hybrid DFT (HSE06) run on zinc-blende indium monobismuthide finished: density of states within about 0.4 eV of the Fermi energy = 0.063 states/eV per atom, maximum zone-centre phonon frequency ω_max of the modelled cell = 147.1 1/cm
mBEEF run on intermetallic LaTi₂Pd₂ [Fmmm] finished: density of states within about 0.4 eV of the Fermi energy = 0.969 states/eV per atom
r2SCAN+D3(BJ) run on intermetallic CuIn₂ [Fm3̄m] finished: density of states within about 0.4 eV of the Fermi energy = 0.315 states/eV per atom
DFT (LDA) run on ScTiZr6Cu4 [I4mm], +2.4% biaxial strain in the (001) plane finished: density of states within about 0.4 eV of the Fermi energy = 0.807 states/eV per atom
AM05 run on intermetallic Fe₂SnPb [Imm2] finished: density of states within about 0.4 eV of the Fermi energy = 0.844 states/eV per atom, degree of spin polarisation around E_F = -30.76 %, maximum local spin moment = 2.285 μB
AM05 run on intermetallic Ir₄Pd₂InGa₅ [I4/mmm] finished: density of states within about 0.4 eV of the Fermi energy = 0.288 states/eV per atom
hybrid DFT (HSE06) run on ordered Ba₀.₅Ca₀.₅N₂ [C2] finished: density of states within about 0.4 eV of the Fermi energy = 0.368 states/eV per atom, maximum zone-centre phonon frequency ω_max of the modelled cell = 1677 1/cm
hybrid DFT (HSE06) run on hexagonal Laves phase VBe₂ finished: density of states within about 0.4 eV of the Fermi energy = 0.447 states/eV per atom